DFT results

According to r2SCAN meta-GGA, V3Cu2 (I4/mmm) has an atomic volume of 12.5 Å³ per atom.
At the GGA-PBEsol level, a (100)-oriented WTa10 surface (C2/m, No. 12) (t_film = 5.8 Å) shows a density of states within about 0.2 eV of the Fermi energy of 1.133 states/eV per atom.
According to BEEF-vdW, Co2Cu2Al (I4/mmm) has a magnetic moment of 0.25 μB/atom.
At the GGA-PBEsol level, a (010)-oriented SnIn5Ag2 surface (Cm, No. 8) (t_film = 4.8 Å) shows a specific surface energy of 0.58 J m⁻².
At the GGA-PBEsol level, a (100)-oriented ZnCd2S2Te surface (Imm2, No. 44) (t_film = 4.1 Å) shows an ionization potential of 5.49 eV.
According to DFT-LDA, a (100)-oriented Ni2Pd5 surface (I4/mmm, No. 139) (t_film = 6.7 Å) has a workfunction of 4.98 eV.
According to r2SCAN+rVV10, a substitutional Ga impurity at the Ge site (site 6 of 8) in SnGe8Si3 (P1, No. 1) (1-in-16 replacement) has an energy of substitution of 0.23 eV.
According to GGA-PBEsol, a neutral C vacancy in MnCO3 (P2/c) (40-atom cell) (remark: not the ground state) has a total spin moment per cell of 36 μ_B and a largest on-site spin moment of 4.336 μ_B.
According to HSE06 hybrid DFT, a substitutional La impurity at the Y site (next to 3 As and 3 Te) in Y3AsTe2 (P-3m1, No. 164) (1-in-12 replacement) has a density of states within about 0.4 eV of the Fermi energy of 0.420 states/eV per atom.
According to MS-PBEl, RuTi6Si11 (P1, No. 1) (far configuration) (remark: doubtful: it includes the strain energy of another functional's geometry) has a pair association energy (negative favors association) of -0.250 eV.
At the r2SCAN meta-GGA level, Sb substituting for Mo in Mo3S4 (R-3) (1 in 12) shows an energy of substitution of 3.71 eV.
At the PET-OMat-S (machine-learned potential) level, Au substituting for Ag (13-fold site) in BaMg2Ag4Zn (R-3m) (1 in 16) shows an energy of substitution of -0.64 eV.